amorphous Si3N4 with 4.3 NH2 and 4.3 NH per nm², reaction N-H* + MoCl5 → N-MoCl4* + HCl at a full inhibitor layer of 1,2-ethanedithiol (bound by ethanedithiol + NH2* → C2H5S2* + NH3; 3.4 per nm²), less one molecule per cell,, 1.16 nm² cell, gas at 10 Pa
functional: transition-state theory on HSE06-D3(BJ)//r2SCAN+rVV10
remark: not checked against measurements; an unconfirmed saddle; its edge-sharing tetrahedra may be unusually reactive; one patch of a glass that a learned potential made; the reference layer relaxed to a lower form; the separated products may be too high; the slab has a lower form; with estimated vibrations
log10(r_net / s⁻¹) per site at 250 °C, competing reactions neglected: -1.8
log10(r_net / s⁻¹) per site at 400 °C, competing reactions neglected: -1.7
log10(r_net / s⁻¹) per site at 550 °C, competing reactions neglected: -1.7

SiO₂ (amorphous, Si-CH₃ surface density 4.1/nm²), reaction HfCl4 → HfCl3* + Cl*, A = 1.45 nm², P = 10 Pa
functional: transition-state theory on rev-vdW-DF2//r2SCAN+rVV10
remark: this method missed its lab check on sticking probabilities; an unconfirmed saddle; may include the release of crowding strain; one patch of a glass that a learned potential made; the slab may have a lower form; with estimated vibrations
log10(r_net / s⁻¹) per site at 150 °C, competing reactions neglected: -13.3
log10(r_net / s⁻¹) per site at 250 °C, competing reactions neglected: -10.7
log10(r_net / s⁻¹) per site at 350 °C, competing reactions neglected: -8.9
log10(r_net / s⁻¹) per site at 450 °C, competing reactions neglected: -7.6

clean platinum (111) surface, reaction Hacac → acac* + H* (by O-H scission; Hacac = acetylacetone (enol)), A = 1.07 nm², P = 10 Pa
functional: transition-state theory on r2SCAN+rVV10
remark: this method missed its lab check on sticking probabilities; assumes that the H is carried off; its electronic state is in doubt
log10(r_net / s⁻¹) per site at 150 °C, competing reactions neglected: 4.4
log10(r_net / s⁻¹) per site at 250 °C, competing reactions neglected: 4.4
log10(r_net / s⁻¹) per site at 350 °C, competing reactions neglected: 4.3
log10(r_net / s⁻¹) per site at 450 °C, competing reactions neglected: 4.3

clean molybdenum (110) surface, reaction Mo(CO)6 → Mo(CO)5* + CO* at a full inhibitor layer of C6H6 (bound by C6H6 → C6H5* + ½ H2; 2.6 per nm²), A = 1.54 nm², P = 10 Pa
functional: transition-state theory on r2SCAN+rVV10
remark: not checked against measurements; from a constrained structure, not a true saddle; the inhibitors move aside, over an unknown barrier; the rate leaves out the wait in a deeper state, so may be far too fast; the top may be a constrained point on the way into the layer; with estimated vibrations
log10(r_net / s⁻¹) per site at 150 °C, competing reactions neglected: -4.9
log10(r_net / s⁻¹) per site at 250 °C, competing reactions neglected: -4.3
log10(r_net / s⁻¹) per site at 350 °C, competing reactions neglected: -3.9

clean tungsten (110) surface, reaction HfCp(NMe2)3 → C11H22HfN3* + H* (by C-H scission; HfCp(NMe2)3 = (cyclopentadienyl)tris(dimethylamido)hafnium) at a full inhibitor layer of trimethoxy(propyl)silane (bound by Si(nPr)(OMe)3 → SiC5H13O2* + CH2O* + ½ H2; 2.0 per nm²), A = 1.48 nm², P = 10 Pa
functional: transition-state theory on r2SCAN+rVV10
remark: not checked against measurements; a product has no bond to the surface, and might desorb; assumes that the H is carried off; the inhibitors move aside, over an unknown barrier; with estimated vibrations
log10(r_net / s⁻¹) per site at 150 °C, competing reactions neglected: -14.8
log10(r_net / s⁻¹) per site at 250 °C, competing reactions neglected: -13.3
log10(r_net / s⁻¹) per site at 350 °C, competing reactions neglected: -12.3

clean ruthenium (0001) surface, reaction Mo(MeCp)(CO)2(NO) → Mo(MeCp)(CO)2* + NO* (Mo(MeCp)(CO)2(NO) = dicarbonyl(methylcyclopentadienyl)(nitrosyl)molybdenum), A = 1.01 nm², P = 10 Pa
functional: transition-state theory on optB88-vdW//r2SCAN+rVV10
remark: r2SCAN+rVV10 missed its lab check on sticking probabilities; the product can fall back, so it assumes a further step that takes 1 s; with estimated vibrations
log10(r_net / s⁻¹) per site at 150 °C, competing reactions neglected: -3.6
log10(r_net / s⁻¹) per site at 250 °C, competing reactions neglected: -2.6
log10(r_net / s⁻¹) per site at 350 °C, competing reactions neglected: -1.9
log10(r_net / s⁻¹) per site at 450 °C, competing reactions neglected: -1.4

bare TiN(100), reaction Mo(C6H6)2 → C12H11Mo* + H* (by C-H scission, on the surface's metal atoms) at a full inhibitor layer of acetylacetone (enol) (bound by Hacac → C5H7O2* + ½ H2; 3.4 per nm²), less one molecule per cell,, 1.78 nm² cell, gas at 10 Pa
functional: transition-state theory on r2SCAN+rVV10
remark: not checked against measurements; a structure isn't fully relaxed; from a constrained structure, not a true saddle; its electronic state is in doubt; the final products' energy is unknown; with estimated vibrations
log10(r_net / s⁻¹) per site at 150 °C, competing reactions neglected: -29.0
log10(r_net / s⁻¹) per site at 250 °C, competing reactions neglected: -23.4
log10(r_net / s⁻¹) per site at 350 °C, competing reactions neglected: -19.6

Cl-terminated Si(100)-(2×1), one Cl per surface dimer atom, reaction GeCl4 → GeCl3* + Cl* (opening one of the surface's Si-Si bonds), A = 1.18 nm², P = 10 Pa
functional: transition-state theory on r2SCAN+rVV10
remark: this method missed its lab check on sticking probabilities; a higher saddle may lie on the way; its electronic state is in doubt; the product can fall back, so it assumes a further step that takes 1 s; the saddle covers only part of the step
log10(r_net / s⁻¹) per site at 150 °C, competing reactions neglected: -28.5
log10(r_net / s⁻¹) per site at 250 °C, competing reactions neglected: -25.5
log10(r_net / s⁻¹) per site at 350 °C, competing reactions neglected: -23.4
log10(r_net / s⁻¹) per site at 450 °C, competing reactions neglected: -21.9

amorphous Ta2O5 with 4.7 OH per nm², carrying the product of MoCl5 → MoCl4* + Cl* (with one of the surface's O pulled off it and onto the Mo in the product's settled form), reaction MoOCl4* + H2 → MoHCl4(OH)*, 1.27 nm² cell, gas at 10 Pa
functional: transition-state theory on ωB97M-V//r2SCAN+rVV10
remark: not checked against measurements; a higher saddle may lie on the way; one patch of a glass that a learned potential made; the precursor's own reaction is doubtful; the product can fall back, so it assumes a further step that takes 1 s; the reference surface relaxed to a lower form; the slab has a lower form; with estimated vibrations
log10(r_net / s⁻¹) per site at 150 °C, competing reactions neglected: -22.4
log10(r_net / s⁻¹) per site at 250 °C, competing reactions neglected: -20.3
log10(r_net / s⁻¹) per site at 350 °C, competing reactions neglected: -18.9
log10(r_net / s⁻¹) per site at 450 °C, competing reactions neglected: -18.0

amorphous HfO₂ with 6.7 OH/nm², reaction O-H* + HfCpCl3 → O-HfCl3* + CpH (HfCpCl3 = trichloro(cyclopentadienyl)hafnium), A = 1.19 nm², P = 10 Pa
functional: transition-state theory on ωB97M-V//r2SCAN+rVV10
remark: r2SCAN+rVV10 missed its lab check on sticking probabilities; one patch of a glass that a learned potential made
log10(r_net / s⁻¹) per site at 150 °C, competing reactions neglected: -1.8
log10(r_net / s⁻¹) per site at 250 °C, competing reactions neglected: 1.1
log10(r_net / s⁻¹) per site at 350 °C, competing reactions neglected: 3.1
log10(r_net / s⁻¹) per site at 450 °C, competing reactions neglected: 3.9

amorphous Al2O3 with 7.2 OH per nm², reaction [C4H4N]* + MoCl5 → Cl* + [C4H4N]MoCl4 at a full inhibitor layer of pyrrole (bound by pyrrole + OH* → C4H4N* + H2O; 2.7 per nm²), 1.11 nm² cell, gas at 10 Pa
functional: transition-state theory on rev-vdW-DF2//r2SCAN+rVV10
remark: not checked against measurements; from a constrained structure, not a true saddle; one patch of a glass that a learned potential made; the slab has a lower form; with estimated vibrations
log10(r_net / s⁻¹) per site at 250 °C, competing reactions neglected: -7.5
log10(r_net / s⁻¹) per site at 400 °C, competing reactions neglected: -6.4
log10(r_net / s⁻¹) per site at 550 °C, competing reactions neglected: -5.6

hydroxylated monoclinic ZrO2(-111), with 4.5 bridging OH per nm², reaction [C4H11O3P]* + Ru(tmm)(CO)3 → [C4H11O3P]Ru(tmm)(CO)2* + CO (Ru(tmm)(CO)3 = tricarbonyl(trimethylenemethane)ruthenium) at a full inhibitor layer of butylphosphonic acid (bound by BuPO3H2 + OH* → PC4H10O3* + H2O; 4.5 per nm²), less one molecule per cell,, 1.33 nm² cell, gas at 10 Pa
functional: transition-state theory on HSE06-D3(BJ)//r2SCAN+rVV10
remark: not checked against measurements; from a constrained structure, not a true saddle; the reference layer relaxed to a lower form; with estimated vibrations
log10(r_net / s⁻¹) per site at 150 °C, competing reactions neglected: -23.8
log10(r_net / s⁻¹) per site at 250 °C, competing reactions neglected: -19.3
log10(r_net / s⁻¹) per site at 350 °C, competing reactions neglected: -16.3

amorphous TiO2 with 4.1 OH per nm², reaction O-H* + Ru(EtCp)2 → O-Ru(EtCp)* + EtCpH (Ru(EtCp)2 = bis(ethylcyclopentadienyl)ruthenium) at a full inhibitor layer of butanethiol (bound by BuSH + OH* → C4H9S* + H2O; 2.7 per nm²), less one molecule per cell,, 1.46 nm² cell, gas at 10 Pa
functional: transition-state theory on HSE06-D3(BJ)//r2SCAN+rVV10
remark: not checked against measurements; one patch of a glass that a learned potential made; with estimated vibrations
log10(r_net / s⁻¹) per site at 150 °C, competing reactions neglected: -19.1
log10(r_net / s⁻¹) per site at 250 °C, competing reactions neglected: -15.7
log10(r_net / s⁻¹) per site at 350 °C, competing reactions neglected: -13.5

AlN(0001) with every outermost Al atom capped, 75% by NH₂ and 25% by NH₃, reaction N-H* + MoO2(acac)2 → N-MoO2(acac)* + Hacac (MoO2(acac)2 = bis(acetylacetonato)dioxomolybdenum), A = 1.00 nm², P = 10 Pa
functional: transition-state theory on rev-vdW-DF2//r2SCAN+rVV10
remark: this method missed its lab check on sticking probabilities; a higher saddle may lie on the way; an unconfirmed saddle; an upper limit; crowded by its periodic images; from a constrained structure, not a true saddle; other bonds change too; the polar slab has an unscreened field
log10(r_net / s⁻¹) per site at 150 °C, competing reactions neglected: -15.7
log10(r_net / s⁻¹) per site at 250 °C, competing reactions neglected: -13.4
log10(r_net / s⁻¹) per site at 350 °C, competing reactions neglected: -11.8
log10(r_net / s⁻¹) per site at 450 °C, competing reactions neglected: -10.6

clean copper (111) surface, reaction Ta(NMe2)5 → Ta(NMe2)4* + NMe2* (Ta(NMe2)5 = pentakis(dimethylamido)tantalum) at a full inhibitor layer of acetic acid (bound by AcOH → C2H3O2* + ½ H2; 6.7 per nm²), A = 1.48 nm², P = 10 Pa
functional: transition-state theory on rev-vdW-DF2//r2SCAN+rVV10
remark: not checked against measurements; a product has no bond to the surface, and might desorb; a surface atom is drawn up, over an unknown barrier; from a constrained structure, not a true saddle; the inhibitors move aside, over an unknown barrier; the product can fall back, so it assumes a further step that takes 1 s; with estimated vibrations
log10(r_net / s⁻¹) per site at 150 °C, competing reactions neglected: -34.8
log10(r_net / s⁻¹) per site at 250 °C, competing reactions neglected: -31.0
log10(r_net / s⁻¹) per site at 350 °C, competing reactions neglected: -28.4